DFT results

zinc manganese oxide (Zn₃Mn₂O₅) [Cmc2₁] / r²SCAN / net magnetic moment μ: 0.00 μB per atom
ScZr₈Bi intermetallic [Cmmm] / r2SCAN+rVV10 / net magnetic moment μ: 0.00 μB per atom
sodium manganese arsenide (NaMnAs) [P4/nmm] / r²SCAN / net magnetic moment μ: 0.00 μB per atom
tantalum carbide (Ta₇C₃) [P3̄m1] / r²SCAN / net magnetic moment μ: 0.00 μB per atom
Pt₁₀In₃Sn₃ intermetallic [R3m] / r²SCAN / net magnetic moment μ: 0.00 μB per atom
L12 LuAl3 [Pm-3m] / r²SCAN / net magnetic moment μ: 0.00 μB per atom
Cd₃InNS₃ [Cm] / r2SCAN+rVV10 / net magnetic moment μ: 0.00 μB per atom
Ti2C [R-3m] / r²SCAN / net magnetic moment μ: 0.00 μB per atom
yttrium nitride (Y₃N₂) [R3̄m] / r2SCAN+rVV10 (remark: the magnetic order is undecided) / net magnetic moment μ: 0.03 μB per atom
V5CuB6 [Pmmn] / r²SCAN / net magnetic moment μ: 0.00 μB per atom
HfFeSb [F-43m] / r²SCAN / net magnetic moment μ: 0.33 μB per atom
magnesium hafnium nitride (Mg₂HfN₂) [P3̄m1] / vdW-DF-cx / net magnetic moment μ: 0.00 μB per atom
Ti2Cr3Ge [P63/mmc] / r²SCAN / net magnetic moment μ: 0.00 μB per atom
strontium thorium nitride (SrThN₂) [R3̄m] / r²SCAN / net magnetic moment μ: 0.00 μB per atom
TaVCr intermetallic [P4₁22] / GGA-PBEsol / net magnetic moment μ: 0.00 μB per atom
tantalum boride (TaB) [Fm3̄m] / r²SCAN / net magnetic moment μ: 0.00 μB per atom